Calculated properties

5-layer stack of MoS2 in AbA BcB CaC AcA CaC stacking, sites lettered from the bottom, anions in capitals; r2SCAN+rVV10; spacing between the facing atomic planes of layers 1 and 2 (from the bottom) 3.098 Å; spacing between the facing atomic planes of layers 2 and 3 (from the bottom) 3.089 Å; spacing between the facing atomic planes of layers 3 and 4 (from the bottom) 3.108 Å; spacing between the facing atomic planes of layers 4 and 5 (from the bottom) 3.117 Å